1. HfZr14Nb (Amm2): r²SCAN volume 23.1 Å³/atom
2. La2Pd6SiB (R-3m): r²SCAN reflectance (450 nm) 43 %, reflectance (550 nm) 50 %, reflectance (633 nm) 47 %, reflectance (650 nm) 47 %
3. Al2Rh4CrSc (P4/mmm): r²SCAN states at the Fermi level 0.48 per eV per atom
4. Sr3SbN (P63/mmc): r2SCAN+rVV10 bulk modulus 36 GPa
5. Sn4CuPd3Ca2 (P-4m2): r²SCAN resistivity times mean free path along worst axis 28.3 ×10⁻¹⁶ Ω m²
6. Co4FeTi5 (P4/mmm): r²SCAN resistivity times mean free path along worst axis 14.4 ×10⁻¹⁶ Ω m², spin polarisation of current 57 %
7. Al3Au2Y3 (P-62m): r²SCAN shear modulus 29.5 GPa, Young's modulus 79.1 GPa, Poisson ratio 0.34, density 6.86 g/cm³, hydrostatic bulk modulus 83.6 GPa, universal anisotropy index 3.4
8. K2Ce2PuS6 (C2/m): r2SCAN+rVV10 states at Fermi level with spin-orbit coupling 1.40 per eV per atom
9. Cs2PS4 (P21/m): r2SCAN+rVV10 states at the Fermi level per eV per atom of its element (P 3p) 0.007, states at the Fermi level per eV per atom of its element (S 3p) 0.13
10. FeMoTa6 (I4/mmm): r²SCAN bulk modulus 207 GPa
11. AlCrB4 (Immm): r²SCAN states at the Fermi level per eV per atom of its element (Cr 3d) 0.56, states at the Fermi level per eV per atom of its element (Al 3p) 0.015, states at the Fermi level per eV per atom of its element (B 2p) 0.060
12. InCd2Pd (P63/mmc): r²SCAN volume 20.2 Å³/atom
13. Pr2Te4O11 (C2/c): r2SCAN shifted to the HSE06 gap refractive index at long wavelengths 2.05, electronic permittivity 4.21, refractive index at 589 nm 2.11, birefringence at long wavelengths 0.216, birefringence at 589 nm 0.242, Abbe number 27
14. vacancy-ordered double perovskite Cs2HfBr6 (Fm-3m): r2SCAN+rVV10 shifted to the HSE06 gap onset of direct absorption at 10 per μm 4.67 eV, direct absorption at 589 nm 0.00 per μm, efficiency of an ideal solar cell 0.5 μm thick by direct absorption 0.0 %
15. GaZnMg2 (P4/mmm): r²SCAN nearest neighbours (Mg–Zn) 2.84 Å, nearest neighbours (Mg–Ga) 2.88 Å
16. RhCaGe (P21/c): r²SCAN mean Bader basin volume (Ca) 13.7 Å³, mean Bader basin volume (Rh) 24.4 Å³, mean Bader basin volume (Ge) 21.7 Å³